r2SCAN+rVV10 gives Ge$_2$S$_5$Tl$_2$ [C2/c] a bulk over shear modulus of 2.25, a longitudinal sound speed of 2.63 km/s, a transverse sound speed of 1.39 km/s, a mean sound speed of 1.55 km/s, a Debye temperature of 156 K and a minimum lattice thermal conductivity of 0.34 W/(m K).
r2SCAN+rVV10 gives C12H30Cl3CoN6 [R-3] a mean Bader charge (N) of -1.07 e, a mean Bader charge (H) of 0.14 e, a mean Bader charge (Co) of 1.23 e, a mean Bader charge (C) of 0.28 e and a mean Bader charge (Cl) of -0.79 e.
r2SCAN+rVV10 predicts that PbCm2Br2 [P-3m1] has a formation energy of -1.31 eV/atom.
r²SCAN predicts that CrB-type BNb has a reflectance (450 nm) of 43 %, a reflectance (550 nm) of 51 %, a reflectance (633 nm) of 56 % and a reflectance (650 nm) of 56 %.
r2SCAN+rVV10 gives AuBa$_2$Sb$_3$ [Fmmm] a unscreened plasma energy of free electrons of 2.48 eV, a least unscreened plasma energy over polarisations of 1.35 eV, a lowest plasmon of 10.60 eV, a sunlight absorbed by an opaque piece of 56 %, a daylight through a 10 nm film of 29 % and a width of hyperbolic range of 0.00 eV.
r2SCAN+rVV10 shifted to the HSE06 gap gives C5H2F4N2 [P21/c] a refractive index at 589 nm (at 33° from c) of 1.42, a refractive index at 589 nm (at 25° from a) of 1.81 and a refractive index at 589 nm (along b) of 1.96.
r²SCAN gives In$_5$IrY [P4/mmm] a states at the Fermi level per eV per atom of its element (Y 4d) of 0.40, a states at the Fermi level per eV per atom of its element (Ir 5d) of 0.34, a states at the Fermi level per eV per atom of its element (In 5s) of 0.052 and a states at the Fermi level per eV per atom of its element (In 5p) of 0.21.
r²SCAN predicts that Y6GaS4 [Cmcm] has a colour CIELAB (L*) of 77, a colour CIELAB (a*) of -1, a colour CIELAB (b*) of 15 and a colour CIELAB (C*) of 15.
r²SCAN predicts that B$_4$RuYb [Pbam] has a states at the Fermi level per eV per atom of its element (Yb 5d) of 0.11, a states at the Fermi level per eV per atom of its element (Yb 4f) of 1.80, a states at the Fermi level per eV per atom of its element (Ru 4d) of 0.58 and a states at the Fermi level per eV per atom of its element (B 2p) of 0.091.
r2SCAN+rVV10 predicts that C13H17BO3 [P-1] has an electrons per atom (filled shells, C 2p) of 2.9, a band centre from the valence band top (filled shells, C 2p) of -4.36 eV, an electrons per atom (filled shells, H 1s) of 0.7, a band centre from the valence band top (filled shells, H 1s) of -4.86 eV, an electrons per atom (filled shells, B 2p) of 1.3 and a band centre from the valence band top (filled shells, B 2p) of -4.47 eV.
r²SCAN gives Cs$_3$H$_8$Hg$_2$K [P-3m1] a formation energy of -0.19 eV/atom.
r2SCAN+rVV10 predicts that Ba2InAlTe5 [Cmc21] has a bulk over shear modulus of 1.99, a longitudinal sound speed of 3.15 km/s, a transverse sound speed of 1.73 km/s, a mean sound speed of 1.93 km/s, a Debye temperature of 175 K and a minimum lattice thermal conductivity of 0.34 W/(m K).